Calculated properties

1. Sc3RuAg2 (space group P4/mmm, tetragonal), (110) surface, 9.2 Å film: PET-OMAD-S (machine-learned potential) surface energy 1.41 J m-2
2. Co3Ni2Cu3 (space group R3m, rhombohedral), Fe_Co defect (next to 9 Co and 3 Ni), 16.7% Fe: r2SCAN meta-GGA a-axis lattice constant 2.480 angstrom, unit-cell parameter c 49.72 angstrom, mean distance between the dopant and its 12 nearest neighbours 2.503 angstrom, per-atom volume change ΔV/V_0 0.848 %
3. Cd2Sn3ZnO6 (space group Cm, monoclinic), neutral Zn_i defect, 24-atom cell: mBEEF calculated maximum gap around the Fermi energy 1.054 eV, calculated highest occupied to lowest unoccupied eigenvalue gap 1.054 eV
4. Mg2LaPt2 (space group P4/mmm), neutral Pt-on-La antisite, 30-atom cell, from the pure elements: PET-OMat-S (machine-learned potential) formation energy E_f 2.21 eV
5. In3GaSe4 (space group Cm, monoclinic): rev-vdW-DF2 V/N 28.6 Å^3/atom
6. BaGaSbF (space group P4/nmm, tetragonal), (100) surface, 7.2 Å film: TM (remark: doubtful: it includes the strain energy of another functional's geometry) surface energy 0.53 J m-2
7. CdGaSbSe (space group R3m), (11-20) surface, 10.8 Å film: HSE06 hybrid DFT average nearest-neighbor distance ⟨d_NN⟩ 2.544 angstrom, z_max − z_min of the slab's atomic positions 9.271 angstrom, shortest interatomic distance 2.393 angstrom
8. Cr2Ta2C3 (space group C2/m): PET-OMat-S (machine-learned potential) ΔH_f -0.42 eV/atom